Calculated properties

Crystal	Case	Functional	Remark	Momentum transfer cross-section σ_mt at a collision energy of 100 eV [Å²]	Momentum transfer cross-section σ_mt at a collision energy of 300 eV [Å²]	Momentum transfer cross-section σ_mt at a collision energy of 1000 eV [Å²]	Momentum transfer cross-section σ_mt at a collision energy of 3000 eV [Å²]
isolated neutral Ar–Nb atom pair	collision treated classically, repulsive wall only, lowest state found, as a function of relative translational energy	scalar-relativistic CCSD(T)	not checked against measurements	4.19	2.49	1.25	0.599
an isolated pair of neutral Si and Sr atoms	lowest electronic state found, classical scattering by the repulsive part of the potential, by centre-of-mass energy	scalar-relativistic PBE0	not checked against measurements	3.98	2.25	1.07	0.498